DFT results

LiCrTe$_2$ (Fd-3m) was studied in r2SCAN+rVV10, where its shear modulus equals 29 GPa and its Young's modulus equals 71 GPa. Within r²SCAN, Mn$_2$FeAl$_8$ (Cmcm) is found to have a cell volume per atom of 14.3 Å^3/atom. YTaF8 (I212121) was studied in r2SCAN+rVV10, where its cell volume per atom equals 12.5 Å^3/atom. Ba$_4$Lu$_2$O$_4$(O$_2$)$_3$ (P-1) was studied in r²SCAN, where its cell volume per atom equals 17.0 Å^3/atom. Within r2SCAN+rVV10, TiP (Fm-3m) is found to have a net magnetization of 0.00 μ_B/atom. Within a learned potential, quasi-harmonic to first order, on a structure that the potential relaxed and DFT didn't, Mg$_3$VO$_4$ (Pm-3m) is found to have a linear thermal expansion coefficient α$_c$ at 300 K calculated with a machine learning interatomic potential of 9.6 ppm/°C. MnGaSi (Fdd2) was studied in r²SCAN, where its volumetric mass density equals 6.58 g/cm3, its E$_{hull}$ (compound itself excluded from the hull) equals 145 meV per atom and its E$_{coh}$ equals 3.66 eV/atom. BiTeS4 (P-1) was studied in r2SCAN+rVV10, where its net magnetization equals 0.00 μ_B/atom. Sr$_4$CaFe$_5$O$_{15}$ (P4/m) was studied in r²SCAN, where its shear modulus equals 104 GPa and its Young's modulus equals 255 GPa. Within r2SCAN+rVV10, AgGaSn (F-43m) (nonmagnetic calculation) is found to have a formation energy of 0.12 eV/atom. BaSnS3 (Pnma) was studied in r2SCAN+rVV10, where its volumetric mass density equals 4.79 g/cm3, its E$_{hull}$ (compound itself excluded from the hull) equals -18 meV per atom and its E$_{coh}$ equals 4.36 eV/atom. When BaSnS3 (monoclinic) is measured, the density is 4.14 g/cm³ (experimental). IrHfRb$_{2}$O$_{6}$ (Fm$\bar{3}$m) was studied in r²SCAN, where its formation energy equals -1.99 eV/atom. RuSiO$_5$ (C2/m) was studied in r2SCAN+U, where its net magnetization equals 0.00 μ_B/atom. The (114) face of InGe$_2$Sb (I-42d) was studied in r2SCAN+rVV10, where its surface energy γ equals 0.71 J/m². TiNb3B8 (P6/mmm) was studied in r²SCAN, where its volumetric mass density equals 6.31 g/cm3, its E$_{hull}$ (compound itself excluded from the hull) equals 0 meV per atom, its E$_{coh}$ equals 6.98 eV/atom and its total density of states (TDOS) at E$_F$ equals 0.25 per eV per atom. Within r²SCAN, Sr$_7$Ga$_4$TiTa$_4$O$_{24}$ (R3) is found to have a formation energy of -3.01 eV/atom.